Computed values

When Al_In in GaInBAs3 in Imm2 (1 in 5) is calculated with r²SCAN+rVV10 (remark: doubtful: it includes the strain energy of another functional's geometry), the substitution energy is -0.79 eV.

We ran LDA on Pb substituting for Mg in Mg2GeO4 in Fd-3m (1 in 16) (remark: doubtful: it includes the strain energy of another functional's geometry) and found that its substitution energy is 6.38 eV.

We ran r²SCAN on Ti_Cr (site 1 of 2) in Cr3Se4 in P-1 (1 in 12) and found that its substitution energy is -1.07 eV.

We ran PBEsol on Si_Ge in Y5Ge3C in P6_3/mcm (1 in 12) and found that its substitution energy is 0.36 eV.

When Na_Y (15-fold site) in Mn5Si3-type Y5Si3 (1 in 20) is calculated with LDA (remark: doubtful: it includes the strain energy of another functional's geometry), the substitution energy is 1.80 eV.

We ran r²SCAN on Nb_Ti in Ta2TiCr2C5 in R3m (1 in 4) (remark: not the ground state) and found that its substitution energy is 0.65 eV.

We ran vdW-DF-cx on Ta_Y in Al4Pt3IrY2 in P-4m2 (1 in 8) (remark: doubtful: it includes the strain energy of another functional's geometry) and found that its substitution energy is 3.27 eV.

When Pd_Au (site 2 of 5) in Au9Ti in C2/m (1 in 27) is calculated with HSE06 (remark: doubtful: it includes the strain energy of another functional's geometry), the substitution energy is -0.59 eV.

When S_Te in AgNi2Te3 in P-3m1 (1 in 18) is calculated with HSE06 (remark: doubtful: it includes the strain energy of another functional's geometry), the substitution energy is -0.20 eV.

We ran r²SCAN on P_Se (site 4 of 4) in SnPbSe2 in P2/m (1 in 16) (remark: doubtful: it includes the strain energy of another functional's geometry) and found that its substitution energy is 0.97 eV.

When Hf_Pb in rock-salt lead(II) selenide in Fm-3m (1 in 16) is calculated with PBEsol (remark: doubtful), the substitution energy is -0.55 eV.

When Te_S (site 2 of 2) in 4H-tin(IV) sulfide (1 in 16) is calculated with HSE06+D3(BJ), the substitution energy is 1.06 eV.

We ran LDA on Se_O (next to 4 Y) in MoY6O12 in R-3 (1 in 36) (remark: doubtful: it includes the strain energy of another functional's geometry) and found that its substitution energy is 6.47 eV.

When P_Te (next to 1 Cd, 1 Pb and 4 Sn) in SnCdPb2Te4 in P4mm (1 in 16) is calculated with PBEsol, the substitution energy is 1.20 eV.

We ran SevenNet-0 (machine-learned potential) on Nb_Ta in strontium metatantalate (SrTa2O6) in P4/mmm (1 in 8) and found that its substitution energy is 1.23 eV.

When Si substituting for Ge in ZnGePAs in I212121 (1 in 8) is calculated with LDA (remark: doubtful: it includes the strain energy of another functional's geometry), the substitution energy is -0.34 eV.

We ran MS0 on Zr_Sr in Al9Y2Sr in R-3m (1 in 4) (remark: doubtful: it includes the strain energy of another functional's geometry) and found that its substitution energy is 0.41 eV.

When Pt_Pd in In3Pd2 in P-3m1 (1 in 12) is calculated with r²SCAN, the substitution energy is -0.11 eV.

We ran r²SCAN on Pb_Pt (site 2 of 2) in Al8CuPt3 in C2/m (1 in 9) (remark: doubtful: it includes the strain energy of another functional's geometry) and found that its substitution energy is 3.51 eV.

When Pb_Al in perovskite AlTi3C (1 in 8) is calculated with PET-OMAD-S (machine-learned potential), the substitution energy is 0.34 eV.

When Pb substituting for Sb in Ca6NiSb2 in P-62m (1 in 12) is calculated with HSE06, the substitution energy is 1.40 eV.

When Sn_Pb in PbK2SeTe in P-1 (1 in 6) is calculated with r²SCAN, the substitution energy is 0.11 eV.

When Al substituting for Zn in BaPtZn in P63/mmc (1 in 12) is calculated with optB88-vdW (remark: doubtful: it includes the strain energy of another functional's geometry), the substitution energy is -0.29 eV.

We ran MACE-MPA-0 (machine-learned potential) on Si_P in Sn3PO4F3 in R3 (1 in 4) and found that its substitution energy is -0.09 eV.